rSCAN predicts that cubic In3GaN4 [P-43m] (remark: doubtful: it includes the strain energy of another functional's geometry) has a formation energy referenced to the F-43m phases of GaN and InN of 33.85 meV per atom.